Task: estimate the PBE+U result for Cd3CoNiO6 in R-3c.
Answer: net magnetization 0.09 μB per atom

Task: estimate the PBE result for Ni2Bi3 in P-3m1 (cell parameters taken from Ni2In3).
Answer: DOS within ~0.2 eV of E_F 0.450 states/eV per atom